Calculated properties

At the transition-state theory on HSE06-D3(BJ)//r2SCAN+rVV10 level, the reaction W(CO)6 → W(CO)5* + CO on a-Si3N4 surface bearing 4.3 NH2 groups and 4.3 NH groups per nm² (1.16 nm² cell, gas at 10 Pa) (remark: not checked against measurements; its edge-sharing tetrahedra may be unusually reactive; one patch of a glass that a learned potential made; the slab has a lower form; with estimated vibrations) shows a log10 k_des (k_des in s⁻¹) for the gaseous product at 250 °C of 13.0. According to transition-state theory on r2SCAN+rVV10, the reaction Mo(CO)6 → Mo(CO)5* + CO at a full inhibitor layer of butyl(dimethylamino)dimethylsilane (bound by SiMe2(nBu)(NMe2) + H* → SiC6H15* + C2H7N; 2.1 per nm²), less one molecule per cell, on a-SiO2 with a surface OH coverage of 4.1 per nm² (1.45 nm² cell, gas at 10 Pa) (remark: not checked against measurements; one patch of a glass that a learned potential made; the slab has a lower form; with estimated vibrations) has a log10 k_des (k_des in s⁻¹) for the gaseous product at 250 °C of 12.4 and a log10 of the reaction probability at 250 °C of -12.5. According to transition-state theory on r2SCAN+rVV10, the reaction C2F3O2* + H* → CF3COOH at a full inhibitor layer of CF3COOH (bound by CF3COOH + OH* → C2O2F3* + H2O; 3.6 per nm²) on amorphous Al2O3 with 7.2 OH per nm² (1.11 nm² cell) (remark: this method missed its lab check on layers' densities and losses; one patch of a glass that a learned potential made; the slab has a lower form) has a log10 k_des (k_des in s⁻¹) for the gaseous product at 250 °C of 9.4.